Simulation summary

| Crystal | System | Method | Remark | Restoring force acting on the outgoing fragment, t = 14.8 fs [eV/Å] | Restoring force acting on the outgoing fragment, t = 31.3 fs [eV/Å] | Restoring force acting on the outgoing fragment, t = 50.8 fs [eV/Å] | Restoring force acting on the outgoing fragment, t = 74.8 fs [eV/Å] | Restoring force acting on the outgoing fragment, t = 104.8 fs [eV/Å] | Restoring force acting on the outgoing fragment, t = 136.3 fs [eV/Å] |
|---|---|---|---|---|---|---|---|---|---|
| aminated monoclinic HfO2(001), with 3.8 bridging NH2 and 3.8 bridging OH per nm², then modified (added HCl: 5.7 per nm²) | recoil ejection of NH4 from the surface, kick along the outward normal to the group NH4 as a whole, which has no covalent bonds to the surface and whose N lies 0.54 Å below the highest atom, 1.06 nm² cell at 0 K, one trajectory after a recoil of 1.122 eV, the departing fragment being the kicked atoms with any ligands that hung on them, less any that have broken away | r2SCAN molecular dynamics | may be off, as the trajectory didn't conserve energy well | 0.42 | 0.48 | 0.52 | 0.37 | 0.18 | 0.55 |